DFT-PBEsol run on AuSnIn2 in Pm finished: lowest optical phonon at the zone centre (negative if imaginary) = 27.16 cm⁻¹
MACE-MPA-0+D3(BJ) (machine-learned potential) run on Na4H4TeS3 in Cm finished: lowest optical phonon at the zone centre (negative if imaginary) = 15.95 cm⁻¹
DFT-PBEsol run on Ga4Mo2Ti5Hf in C2/m finished: lowest optical phonon at the zone centre (negative if imaginary) = 80.58 cm⁻¹
DFT (r2SCAN) run on Y2TeS in R3m finished: lowest optical phonon at the zone centre (negative if imaginary) = 123.4 cm⁻¹
DFT (r2SCAN) run on InSc3S6 in R3 finished: lowest optical phonon at the zone centre (negative if imaginary) = 91.36 cm⁻¹, mean electronic relative permittivity = 7.552, long-wavelength refractive index (mean over directions) = 2.748, birefringence (extraordinary less ordinary index) = 0.012
PET-OMAD-S (machine-learned potential) run on Sc2Se in I4/mmm, on the lattice of Sc2Te finished: lowest optical phonon at the zone centre (negative if imaginary) = 77.68 cm⁻¹
r²SCAN+rVV10 run on HgGaCl in P3m1 finished: lowest optical phonon at the zone centre (negative if imaginary) = 74.25 cm⁻¹
DFT-PBEsol run on Na2K4PAs in P-6m2 finished: lowest optical phonon at the zone centre (negative if imaginary) = 61.15 cm⁻¹
SevenNet-0 (machine-learned potential) run on Rh6MoTa in P-6m2 finished: lowest optical phonon at the zone centre (negative if imaginary) = 59.85 cm⁻¹
SevenNet-l3i5 (machine-learned potential) run on YFeSi in P4/nmm finished: lowest optical phonon at the zone centre (negative if imaginary) = 134.8 cm⁻¹
DFT (r2SCAN) run on GaAl3Fe2 in C2, +1% equibiaxial strain in (001), other strain components zero finished: lowest optical phonon at the zone centre (negative if imaginary) = 110.2 cm⁻¹
HISS run on Al2LaSi2 in P-3m1, biaxially strained by +3% in the (0001) plane finished: lowest optical phonon at the zone centre (negative if imaginary) = 135.9 cm⁻¹
optB88-vdW run on Ir2HfMg in Fm-3m finished: lowest optical phonon at the zone centre (negative if imaginary) = 151.6 cm⁻¹
DFT (r2SCAN) run on Al3Cu3NbTa in P4mm, biaxially strained by +1.5% in the (001) plane finished: lowest optical phonon at the zone centre (negative if imaginary) = 112.9 cm⁻¹
hybrid DFT (HSE06) run on L12 Ni3Cr, ε_[001] = +2%, uniaxial (remark: doubtful) finished: lowest optical phonon at the zone centre (negative if imaginary) = 201.2 cm⁻¹
DFT (r2SCAN) run on AlMg2Zn3Y3La3 in Imm2 finished: lowest optical phonon at the zone centre (negative if imaginary) = 44.49 cm⁻¹